thallium tetrafluoroaluminate (#15) | DFT-LDA | relative total energy (I4/mcm phase taken as zero) -4.00 meV/atom
SrTaNO2 (#26) | DFT (PBE) (remark: doubtful: it includes the strain energy of another functional's geometry) | relative total energy (I4/mcm phase taken as zero) -45.97 meV/atom